Computed values

* adsorbate-free Ir(111) surface, ordered monolayer of the amine C10H6F17N (R-NH2 → RNH2*, R = 1H,1H,2H,2H-perfluorodecyl), surface density 2.62 molecules per nm², 1 in each cell: r2SCAN+rVV10 on rev-vdW-DF2 geometries (remark: this kind of calculation missed its lab check; such changes were mostly too negative) change in work function on coating -1.33 eV